According to r²SCAN, SrNiGa2Ge [I4mm] has a bulk modulus of 77 GPa. At the r²SCAN level, Ba2PdGaO2 [P4/nmm] shows a bulk modulus of 83 GPa. At the r²SCAN level, Zr3GeO7 [C2/c] shows a bulk modulus of 65 GPa. At the r²SCAN level, CsThRu4As4 [P4/mmm] shows a bulk modulus of 71 GPa. At the r²SCAN+rVV10 level, NaCl-type lanthanum monoxide shows a bulk modulus of 139 GPa. According to r²SCAN+D4, BiAl2O3F3 [P31m] has a bulk modulus of 78 GPa. According to r²SCAN, Zr4Fe3RuGe4 [P-42m] has a bulk modulus of 151 GPa. According to r²SCAN, L21 ScCo2Si has a bulk modulus of 163 GPa. According to r²SCAN+rVV10, Ba4AsTe2Br [Cmmm] has a bulk modulus of 30 GPa. At the r²SCAN+rVV10 level, Rb2Ba4O5 [P-3m1] shows a bulk modulus of 33 GPa. According to r²SCAN+rVV10, Bi2PtIr2Te4 [P-3m1] has a bulk modulus of 63 GPa. According to r²SCAN, Ta5WCrC5 [Cm] has a bulk modulus of 250 GPa.